With HISS, we obtain for V_O defect in the interface region of a-La2O3 on a-SiO2 (2.4 Å into the amorphous La2O3 from interface 1, total charge 0, reaction: the O vacancy + H2 → 2 H on its cations) (remark: one path at one site in one model; the start was held apart, and is no minimum; a doubtful saddle; no saddle lies above both ends; a lower spin state wasn't relaxed; not checked against measurements) an energy barrier from the initial state to the transition state of 0.00 eV. With r2SCAN+rVV10, we obtain for an O vacancy near the interface of Al2O3 on As-terminated In0.5Ga0.5As(001) (5.2 Å into the amorphous Al2O3 from interface 1, the upper As-terminated (001) face of In0.5Ga0.5As against Al2O3, total charge 0, reaction: the O vacancy + H2 → 2 H on its cations) (remark: one path at one site in one model; not checked against measurements) an energy barrier from the initial state to the transition state of 0.42 eV, an energy of the transition state relative to the final state of 1.84 eV and a reaction energy of -1.42 eV. With RPBE, we obtain for an intact Ga-O bond near the interface of amorphous SiO2 on (-201) β-Ga2O3 (0.0 Å into the β-Ga2O3 from interface 1, total charge 0, reaction: Ga-O + HCl → Ga-Cl + H-O) (remark: one path at one site in one model; the bonds that change differ from those named; not checked against measurements) an energy barrier from the initial state to the transition state of 1.44 eV, an energy of the transition state relative to the final state of 1.64 eV and a reaction energy of -0.20 eV. Calculations on a N3≡Ga• dangling bond near the SiO2/GaN polar-face interfaces (0.7 Å into the GaN from interface 1, the Ga face, (0001), of GaN against SiO2, total charge 0, reaction: among the atoms of Ga-H + H′2, a step that breaks Ga-O, Ga-H and H-H and forms Ga-H and H-H) with RPBE (remark: one path at one site in one model; a more direct path may be much lower; not checked against measurements) yield an energy barrier from the initial state to the transition state of 0.90 eV. Calculations on an O3≡Si• dangling bond near the SiO2/Si0.5Ge0.5(001) interface, with the Si0.5Ge0.5 pseudomorphically strained to Si (3.6 Å into the amorphous SiO2 from interface 2, total charge 0, reaction: Si-H + H2O → Si-OH + H2) with RPBE (remark: one path at one site in one model; an end point may not be fully relaxed; not checked against measurements) yield an energy barrier from the initial state to the transition state of 1.40 eV. With r2SCAN+rVV10, we obtain for a regular As-As bond near the interface of Al2O3 on As-terminated GaAs(001) (1.5 Å into the GaAs from interface 2, the lower As-terminated (001) face of GaAs against Al2O3, total charge 0, reaction: among the atoms of As-As + H2, a step that breaks As-As, As-H, As-H, O-Al and Al-H and forms As-H, As-H and As-H) (remark: one path at one site in one model; a more direct path may be much lower; more than one step, with one saddle converged; not checked against measurements) an energy barrier from the initial state to the transition state of 0.87 eV and an energy of the transition state relative to the final state of 1.19 eV. With r2SCAN meta-GGA, we obtain for an O vacancy near the interface of monoclinic HfO2(001) on amorphous SiO2 (0.8 Å into the monoclinic HfO2 from interface 2, total charge 0, reaction: among the atoms of the O vacancy + H2, a step that forms Hf-H) (remark: one path at one site in one model; a more direct path may be much lower; the start was held apart, and is no minimum; a doubtful saddle; no saddle lies above both ends; not checked against measurements) an energy barrier from the initial state to the transition state of 0.00 eV. Calculations on an undercoordinated Ge atom (three bonds to Si, one dangling bond) near the boundary between SiO2 and the (001) surface of relaxed Si0.75Ge0.25 (0.5 Å into the Si0.75Ge0.25 from interface 2, total charge 0, reaction: Ge• + HCl → Ge-Cl + H) with r2SCAN+rVV10 (remark: one path at one site in one model; the released atom ends up bonded, not free; not checked against measurements) yield an energy barrier from the initial state to the transition state of 0.82 eV, an energy of the transition state relative to the final state of 0.71 eV and a reaction energy of 0.10 eV. With r2SCAN meta-GGA, we obtain for a regular Si-N bond near the nitridated SiO2/4H-SiC interface on either polar face of 4H-SiC (0.3 Å into the amorphous SiO2 from interface 1, the Si face, (0001), of 4H-SiC against nitrided SiO2, total charge 0, reaction: Si-N + NH3 → Si-NH2 + H-N) (remark: one path at one site in one model; more than one step, with one saddle converged; not checked against measurements) an energy barrier from the initial state to the transition state of 3.03 eV and an energy of the transition state relative to the final state of 0.83 eV. Calculations on a near-interface O vacancy in interface model 2 of SiO2 on Si(001) (1.4 Å into the Si from interface 1, total charge 0, reaction: Si-Si + H2S → Si-SH + H-Si) with r2SCAN meta-GGA (remark: one path at one site in one model; may include a change elsewhere in the stack; not checked against measurements) yield an energy barrier from the initial state to the transition state of 1.10 eV, an energy of the transition state relative to the final state of 1.65 eV and a reaction energy of -0.55 eV. Calculations on a regular Ge-Ge bond near the interface of GeO2 on Ge(001) (model 2) (0.0 Å into the Ge from interface 1, total charge 0, reaction: Ge-Ge + H2 → Ge-H + H-Ge) with HSE06 hybrid DFT (remark: one path at one site in one model; not checked against measurements) yield an energy barrier from the initial state to the transition state of 2.19 eV, an energy of the transition state relative to the final state of 1.69 eV and a reaction energy of 0.50 eV. Calculations on a Si dangling bond back-bonded to three Si atoms near the HfO2/Si(001) interface (0.7 Å into the Si from interface 2, the lower (001) face of Si against HfO2, total charge 0, reaction: Si-H + H2O → Si-OH + H2) with HSE06 hybrid DFT (remark: one path at one site in one model; an end point may not be fully relaxed; more than one step, with one saddle converged; not checked against measurements) yield an energy barrier from the initial state to the transition state of 0.74 eV. With HISS, we obtain for an O dangling bond (backed by two Hf) near the interface of amorphous HfO2 on monolayer WSe2 (1.5 Å into the amorphous HfO2 from interface 1, total charge 0, reaction: O-H + H′2 → O-H′ + HH′) (remark: one path at one site in one model; HSE06 and r2SCAN have different tops; not checked against measurements) an energy barrier from the initial state to the transition state of 2.07 eV and an energy of the transition state relative to the final state of 1.99 eV. Calculations on an O vacancy near the interface of Al2O3 on In-terminated InP(001) (5.8 Å into the amorphous Al2O3 from interface 1, the upper cation-terminated (001) face of InP against Al2O3, total charge +1, reaction: H in the O vacancy → the vacancy + H on a nearby anion) with r2SCAN meta-GGA (remark: one path at one site in one model; not checked against measurements) yield an energy barrier from the initial state to the transition state of 2.37 eV. With HISS, we obtain for a threefold-coordinated Ge with a dangling bond, bonded to two Ge and one Si, near the interface of SiO2 on strain-relaxed Si0.25Ge0.75(001) (0.5 Å into the Si0.25Ge0.75 from interface 2, total charge +1, reaction: Ge-H → bare Ge + H in a nearby bond) (remark: one path at one site in one model; more than one step, with one saddle converged; a carrier stays in the bands, so the reacting atoms have another charge; the same calculation in HSE06 missed its lab check) an energy barrier from the initial state to the transition state of 2.38 eV and an energy of the transition state relative to the final state of 0.79 eV. With RPBE, we obtain for V_O near the interface of amorphous Al2O3 deposited on monolayer WSe2 (1.7 Å into the amorphous Al2O3 from interface 1, total charge 0, reaction: the O vacancy + H2 → 2 H on its cations) (remark: one path at one site in one model; may include a change elsewhere in the stack; not checked against measurements) an energy barrier from the initial state to the transition state of 0.88 eV, an energy of the transition state relative to the final state of 1.72 eV and a reaction energy of -0.85 eV. With RPBE, we obtain for a silicon dangling bond back-bonded to three carbon atoms near the interface of Al2O3 with the (0001) face of 4H-SiC (0.8 Å into the 4H-SiC from interface 1, the Si face, (0001), of 4H-SiC against Al2O3, total charge 0, reaction: Si• + NH3 → Si-NH2 + H) (remark: one path at one site in one model; an end point may not be fully relaxed; more than one step, with one saddle converged; the path dips below its start; not checked against measurements) an energy barrier from the initial state to the transition state of 0.36 eV. Calculations on a regular aluminum–oxygen bond near the interface of Al2O3 on germanium(001) (0.9 Å into the amorphous Al2O3 from interface 1, the upper (001) face of Ge against Al2O3, total charge 0, reaction: Al-O + HF → Al-F + H-O) with HISS (remark: one path at one site in one model; a route with other bond changes is lower; not checked against measurements) yield an energy barrier from the initial state to the transition state of 1.06 eV.